First-principles data

Compound; Space group; Case; Method; Adsorption energy ΔE_N calculated with HSE06+D4 [eV]; Adsorption energy ΔE_O calculated with HSE06+D4 [eV]; Nitrogen adsorption energy minus oxygen adsorption energy using HSE06 with the D4 dispersion correction [eV]
CuNi2Ti; Pmmn; (100) facet, slab: large; the study of adsorption in HSE06+D4 (starting from r²SCAN's structures); -1.22; -1.21; -0.006